Computed values

Cu (#225), substitutional-interstitial Zr-O pair (Zr on the Cu site), 108-site supercell, 1.97 Å apart, sharing 4 host neighbours, O beside 5 Cu | r2SCAN | d$_{min}$(O-Cu): 1.95 Å